Computed values

formula; space group; functional; minimum first-shell distance around Ge [Å]; maximum distance from Ge to its first-shell neighbors [Å]
Sn3GeO4; P2_1; rev-vdW-DF2; 1.939; 1.978